Computed values

Within AM05, HfZr3Zn2 (P4mm) is found to have a volume of 19.6 Å^3/atom.